DFT results

Crystal	Symmetry	System	Method	Remark	Result
α-quartz SiO2	P3221	C on Si's site next to interstitial Cu, charge +1	DFT-r2SCAN	such values missed their lab check	initial-state O 1s binding-energy shift from the perfect crystal (mean over 2 atoms 1.2 Å from the defect's centre) 2.08 eV; initial-state O 1s binding-energy shift from the perfect crystal (mean over 2 atoms 2.4 Å from the defect's centre) 1.67 eV; initial-state Si 2p binding-energy shift from the perfect crystal (one atom 2.7 Å from the defect's centre) 1.26 eV; initial-state Si 2p binding-energy shift from the perfect crystal (one atom 2.8 Å from the defect's centre) 1.23 eV; initial-state O 1s binding-energy shift from the perfect crystal (one atom 3.1 Å from the defect's centre) 0.83 eV; initial-state O 1s binding-energy shift from the perfect crystal (mean over 2 atoms 3.3 Å from the defect's centre) 1.67 eV
InGaZnO4	P2/m	O_i defect, row-ordered Ga/Zn, charge state -2	DFT-r2SCAN	such values missed their lab check	initial-state O 1s binding-energy shift from the perfect crystal (one atom 0.0 Å from the defect's centre) -2.16 eV; initial-state O 1s binding-energy shift from the perfect crystal (one atom 2.4 Å from the defect's centre, the lower in value of 2 sorts there) -1.41 eV; initial-state O 1s binding-energy shift from the perfect crystal (one atom 2.4 Å from the defect's centre, the higher in value of 2 sorts there) -1.34 eV; initial-state O 1s binding-energy shift from the perfect crystal (one atom 2.5 Å from the defect's centre, the lower in value of 2 sorts there) -1.48 eV; initial-state O 1s binding-energy shift from the perfect crystal (one atom 2.5 Å from the defect's centre, the higher in value of 2 sorts there) -1.17 eV; initial-state O 1s binding-energy shift from the perfect crystal (mean over 2 atoms 2.6 Å from the defect's centre) -0.99 eV
cubic Y2O3	-	(Si_Y–O_i) defect complex, q = -1, 6-fold coordinated Y site, host Y–O bond lengths 2.25–2.33 Å	DFT-r2SCAN	such values missed their lab check	initial-state O 1s binding-energy shift from the perfect crystal (one atom 3.5 Å from the defect's centre, the higher in value of 2 sorts there) -0.35 eV; initial-state O 1s binding-energy shift from the perfect crystal (one atom 3.6 Å from the defect's centre) -0.45 eV; initial-state O 1s binding-energy shift from the perfect crystal (one atom 3.7 Å from the defect's centre) -0.41 eV; initial-state O 1s binding-energy shift from the perfect crystal (one atom 3.8 Å from the defect's centre) -1.01 eV
rutile SnO2	P42/mnm	N on O's site next to Ta on Sn's site, charge 0	DFT-r2SCAN	such values missed their lab check	initial-state O 1s binding-energy shift from the perfect crystal (mean over 2 atoms 3.9 Å from the defect's centre) -0.11 eV
bixbyite In2O3	-	(Hf_In–O_i) defect complex, q = +1, 6-fold coordinated In site, host In–O bond lengths 2.13–2.23 Å	DFT-r2SCAN	such values missed their lab check	initial-state O 1s binding-energy shift from the perfect crystal (one atom 1.0 Å from the defect's centre) 2.14 eV; initial-state O 1s binding-energy shift from the perfect crystal (one atom 1.5 Å from the defect's centre) 2.64 eV; initial-state O 1s binding-energy shift from the perfect crystal (one atom 2.1 Å from the defect's centre) 0.36 eV; initial-state O 1s binding-energy shift from the perfect crystal (one atom 2.2 Å from the defect's centre) 0.40 eV; initial-state O 1s binding-energy shift from the perfect crystal (one atom 2.3 Å from the defect's centre) 0.39 eV; initial-state O 1s binding-energy shift from the perfect crystal (one atom 2.8 Å from the defect's centre) 0.41 eV
monoclinic HfO2	-	(C_O–C_O) defect complex, q = +2, 3-fold coordinated O site, host O–Hf bond lengths 2.04–2.14 Å	DFT-r2SCAN	such values missed their lab check	initial-state O 1s binding-energy shift from the perfect crystal (one atom 3.1 Å from the defect's centre, the higher in value of 2 sorts there) 0.63 eV; initial-state O 1s binding-energy shift from the perfect crystal (one atom 3.2 Å from the defect's centre, the lower in value of 2 sorts there) 0.35 eV; initial-state O 1s binding-energy shift from the perfect crystal (one atom 3.2 Å from the defect's centre, the higher in value of 2 sorts there) 0.88 eV; initial-state O 1s binding-energy shift from the perfect crystal (one atom 3.8 Å from the defect's centre) 0.81 eV; initial-state O 1s binding-energy shift from the perfect crystal (one atom 4.0 Å from the defect's centre) 0.66 eV
cubic Sc2O3	Ia-3	vacancy of Sc next to interstitial H, charge -2, on the Sc site with 6 O at 2.08 to 2.16 Å	DFT-r2SCAN	such values missed their lab check	initial-state O 1s binding-energy shift from the perfect crystal (one atom 3.7 Å from the defect's centre) -0.31 eV
monoclinic Ga2O3	-	(Al_Ga–Si_Ga) defect complex, +1 charge state, on two gallium sites, the first with 6 oxygen neighbors at 1.94–2.07 Å, the second with 4 at 1.84–1.87 Å	DFT-r2SCAN	such values missed their lab check	initial-state O 1s binding-energy shift from the perfect crystal (one atom 3.5 Å from the defect's centre, the higher in value of 2 sorts there) 0.45 eV
monoclinic ZrO2	P21/c	interstitial C, charge +2	DFT-r2SCAN	such values missed their lab check	initial-state O 1s binding-energy shift from the perfect crystal (one atom 1.3 Å from the defect's centre, the lower in value of 2 sorts there) 2.81 eV; initial-state O 1s binding-energy shift from the perfect crystal (one atom 1.3 Å from the defect's centre, the higher in value of 2 sorts there) 2.97 eV; initial-state O 1s binding-energy shift from the perfect crystal (one atom 2.4 Å from the defect's centre) 0.25 eV; initial-state O 1s binding-energy shift from the perfect crystal (one atom 2.5 Å from the defect's centre) 0.34 eV; initial-state O 1s binding-energy shift from the perfect crystal (one atom 2.6 Å from the defect's centre) 0.15 eV; initial-state O 1s binding-energy shift from the perfect crystal (one atom 2.7 Å from the defect's centre) 0.44 eV
sapphire (Al2O3)	-	Ir_i defect, net charge -1 e	DFT-r2SCAN	such values missed their lab check	initial-state O 1s binding-energy shift from the perfect crystal (one atom 1.0 Å from the defect's centre) -1.09 eV; initial-state O 1s binding-energy shift from the perfect crystal (one atom 2.6 Å from the defect's centre) -0.29 eV; initial-state O 1s binding-energy shift from the perfect crystal (one atom 2.7 Å from the defect's centre, the lower in value of 2 sorts there) -0.58 eV; initial-state O 1s binding-energy shift from the perfect crystal (one atom 2.7 Å from the defect's centre, the higher in value of 2 sorts there) -0.24 eV; initial-state O 1s binding-energy shift from the perfect crystal (mean over 2 atoms 2.9 Å from the defect's centre, the lower in value of 2 sorts there) -0.83 eV; initial-state O 1s binding-energy shift from the perfect crystal (one atom 2.9 Å from the defect's centre, the higher in value of 2 sorts there) -0.24 eV
HfZrO4	Pc	Ge on Hf's site, polar orthorhombic phase, Hf and Zr in alternate (001) planes, charge 0	DFT-r2SCAN	such values missed their lab check	initial-state O 1s binding-energy shift from the perfect crystal (one atom 1.9 Å from the defect's centre, the lower in value of 2 sorts there) 0.17 eV; initial-state O 1s binding-energy shift from the perfect crystal (mean over 2 atoms 1.9 Å from the defect's centre, the higher in value of 2 sorts there) 0.33 eV; initial-state O 1s binding-energy shift from the perfect crystal (mean over 2 atoms 2.0 Å from the defect's centre) 0.19 eV; initial-state O 1s binding-energy shift from the perfect crystal (one atom 2.2 Å from the defect's centre) -0.02 eV; initial-state O 1s binding-energy shift from the perfect crystal (one atom 2.8 Å from the defect's centre) -0.61 eV; initial-state O 1s binding-energy shift from the perfect crystal (one atom 3.2 Å from the defect's centre) 0.06 eV
sinoite (Si2N2O)	-	(P_Si–H_i) defect complex, net charge 0 e	DFT-r2SCAN	such values missed their lab check	initial-state O 1s binding-energy shift from the perfect crystal (one atom 1.7 Å from the defect's centre) 0.36 eV; initial-state N 1s binding-energy shift from the perfect crystal (one atom 1.8 Å from the defect's centre, the lower in value of 2 sorts there) 0.36 eV; initial-state N 1s binding-energy shift from the perfect crystal (one atom 1.8 Å from the defect's centre, the higher in value of 2 sorts there) 0.43 eV; initial-state N 1s binding-energy shift from the perfect crystal (one atom 2.6 Å from the defect's centre, the lower in value of 2 sorts there) -0.12 eV; initial-state N 1s binding-energy shift from the perfect crystal (one atom 2.6 Å from the defect's centre, the higher in value of 2 sorts there) 0.11 eV; initial-state Si 2p binding-energy shift from the perfect crystal (one atom 2.6 Å from the defect's centre) 0.15 eV
HfSiO4	I41/amd	Ti_Hf defect, net charge 0 e	DFT-r2SCAN	such values missed their lab check	initial-state O 1s binding-energy shift from the perfect crystal (mean over 4 atoms 2.0 Å from the defect's centre) 0.14 eV; initial-state O 1s binding-energy shift from the perfect crystal (mean over 4 atoms 2.2 Å from the defect's centre) 0.03 eV
rutile TiO2	P42/mnm	(H_i–H_i) defect complex, net charge +2 e	DFT-r2SCAN	such values missed their lab check	initial-state O 1s binding-energy shift from the perfect crystal (one atom 3.1 Å from the defect's centre) -0.10 eV; initial-state O 1s binding-energy shift from the perfect crystal (one atom 3.3 Å from the defect's centre) -0.05 eV; initial-state O 1s binding-energy shift from the perfect crystal (one atom 3.4 Å from the defect's centre) -0.05 eV; initial-state O 1s binding-energy shift from the perfect crystal (one atom 3.5 Å from the defect's centre) 0.17 eV; initial-state O 1s binding-energy shift from the perfect crystal (one atom 3.6 Å from the defect's centre) -0.02 eV; initial-state O 1s binding-energy shift from the perfect crystal (one atom 3.8 Å from the defect's centre) -0.10 eV
ZnO	-	(S_O–V_Zn) defect complex, net charge 0 e	DFT-r2SCAN	such values missed their lab check	initial-state O 1s binding-energy shift from the perfect crystal (one atom 2.0 Å from the defect's centre) 1.57 eV; initial-state O 1s binding-energy shift from the perfect crystal (mean over 2 atoms 2.8 Å from the defect's centre) -1.21 eV; initial-state O 1s binding-energy shift from the perfect crystal (mean over 2 atoms 3.9 Å from the defect's centre, the lower in value of 2 sorts there) 0.15 eV; initial-state O 1s binding-energy shift from the perfect crystal (mean over 2 atoms 3.9 Å from the defect's centre, the higher in value of 2 sorts there) 0.32 eV